Simulation summary

Task: estimate the DFT-r2SCAN result for HfNb2Ge2 (space group P4/mbm).
Answer: magnetic moment per atom 0.0 μB per atom

Q: What does DFT-r2SCAN give for Ca5Ni9Si4 (space group R-3m)?
A: The magnetic moment per atom is 0.0 μB per atom.

Task: estimate the DFT-HSE06 result for Lu2AgNbO6 (space group R3).
Answer: magnetic moment per atom 0.0 μB per atom

Task: estimate the r2SCAN+rVV10 result for Ba2NBr (space group R-3m).
Answer: magnetic moment per atom 0.0 μB per atom